Computed values

KTiF<sub>5</sub> (Immm, No. 71), with the lattice vectors of KZrF<sub>5</sub> by r2SCAN => mean distance to the nearest neighbour 2.000 Å, mean distance from the Ti site to its 6 nearest neighbours 1.923 Å
CuCd2AlS4 (I-4), on the lattice of CuHg2AlS4 by HSE06 => mean distance to the nearest neighbour 2.351 Å, mean distance from the Cd site to its 4 nearest neighbours 2.550 Å
Ga3AlPSb3 (Cm), +2% biaxial strain in the (010) plane, other dimensions held by r2SCAN => mean distance to the nearest neighbour 2.547 Å, shortest distance from Ga to its first shell of neighbours 2.416 Å, longest distance from Ga to its first shell of neighbours 2.746 Å
C40 CrSi2 (P6222), -3.6% uniaxial strain along [0001], other dimensions held by r2SCAN => mean distance to the nearest neighbour 2.389 Å, shortest distance from Cr to its first shell of neighbours 2.390 Å, longest distance from Cr to its first shell of neighbours 2.523 Å
BePbGe<sub>2</sub>P<sub>4</sub> (I-4, No. 82), with the lattice vectors of BeCdGe<sub>2</sub>P<sub>4</sub> by r2SCAN => mean distance to the nearest neighbour 2.251 Å, mean distance from the Pb site to its 4 nearest neighbours 2.672 Å
Si<sub>2</sub>CSn (Fmm2, No. 42), +3.6% biaxial strain in (001), no Poisson relaxation by r2SCAN => mean distance to the nearest neighbour 2.034 Å, shortest distance from Si to its first shell of neighbours 1.950 Å, longest distance from Si to its first shell of neighbours 1.950 Å
HfO<sub>2</sub> (Pca2<sub>1</sub>, No. 29), uniaxial [100] strain of +1%, laterally clamped by r2SCAN => mean distance to the nearest neighbour 2.061 Å, shortest distance from O to its first shell of neighbours 2.033 Å, longest distance from O to its first shell of neighbours 2.277 Å
VTiSi (P4/nmm, No. 129), with the lattice vectors of ZrTiSi by r2SCAN => mean distance to the nearest neighbour 2.657 Å, mean distance from the V site to its 5 nearest neighbours 2.735 Å